CeYbSi2O7 (C2) by r2SCAN+U -> largest magnetic moment from the spin density integrated over an atomic sphere 0.76 Bohr magnetons
C22H16Cd3N30S6 (P-1) by hybrid DFT (HSE06) -> calculated Eg 4.6 eV
Y2ZnSi2 (P4/mbm) by DFT (r2SCAN) -> R(450 nm) 50 %, R(550 nm) 49 %, R(633 nm) 45 %, R(650 nm) 45 %
CuAu8In2 (Immm, #71) by DFT (r2SCAN) -> copper 3d density of states at the Fermi energy per eV per copper atom 0.10, gold 5d density of states at the Fermi energy per eV per gold atom 0.099, indium 5s density of states at the Fermi energy per eV per indium atom 0.14, indium 5p density of states at the Fermi energy per eV per indium atom 0.40
La2Co2Zn3 (C2/m, #12) by DFT (r2SCAN) -> electronic density of states at the Fermi level N(EF) 0.57 per eV per atom
KBaUCl6 (P-31c, #163) by r2SCAN+U -> U–Cl nearest-neighbor distance 2.78 Å, Ba–Cl nearest-neighbor distance 3.08 Å, K–Cl nearest-neighbor distance 3.19 Å
La12Mn3Al4Se28 (P1, #1) by r2SCAN+rVV10 shifted to the HSE06 gap -> calculated absorption onset energy minus bandgap 0.07 eV, absorption threshold for vertical transitions at α = 10 μm⁻¹ 2.91 eV, direct absorption coefficient at 589 nm 4.2 per μm, ideal solar cell efficiency for a 0.5 μm thick absorber with direct absorption only 19.7 %
HgTcO4Cl (C2/m, #12) by r2SCAN+rVV10 -> 3p-projected electron count per Cl site in the occupied bands 5.5, occupied Cl 3p band center relative to the valence band maximum -1.16 eV
BaAu2Al3 (C2/m) by DFT (r2SCAN) -> ρ × λ (worst axis) 53.8 ×10⁻¹⁶ Ω m²
MnPaCl6 (P-31m, #162) by r2SCAN+U+rVV10 -> in-plane (ab) hole effective mass 36 m₀, hole effective mass along [001] 11 m₀
ZnNiFe4O8 (R3m, #160) by hybrid DFT (HSE06) -> calculated smallest direct gap 2.60 eV [expt.: Ni0.5Zn0.5Fe2O4 (alloy, Fd-3m): optical gap = 2.02 eV (ceramic, direct, sintered at 700 C)]
SrAu2GaAl (P4/nmm) by DFT (r2SCAN) -> Au–Al nearest-neighbor distance 2.61 Å, Au–Ga nearest-neighbor distance 2.61 Å, Sr–Ga nearest-neighbor distance 3.41 Å